Simulation summary

With RPBE, we obtain for Co diffusion along the Σ3 (111)[1-10] symmetric tilt grain boundary in bcc Nb (remark: the same calculation in r2SCAN missed its lab check; the interface's composition is only metastable; a lower structure of the clean boundary exists) a migration energy of the substitutional cobalt–niobium vacancy complex along [1-10] of 1.78 eV, a migration energy of the substitutional cobalt–niobium vacancy complex along [11-2] of 1.80 eV, a migration activation energy E_m of interstitial(cy) Co parallel to [1-10] of 1.81 eV and a migration activation energy E_m of interstitial(cy) Co parallel to [11-2] of 1.81 eV.